{"formula": "MgPd15Sb4", "sg": "P4/mmm", "xc": "r2SCAN", "interband ε2 (0.5 eV)": 49, "interband ε2 (0.75 eV)": 50, "interband ε2 (1 eV)": 36, "interband ε2 (1.25 eV)": 33, "interband ε2 (1.5 eV)": 36, "interband ε2 (2 eV)": 33}